Simulation summary

Q: What does TASK give for orthorhombic InVO4?
A: The calculated energy gap is 3.98 eV.

Q: What does HSE06 give for Ta4Pd3Pt3 (Cmmm)?
A: The calculated energy gap is 0.00 eV.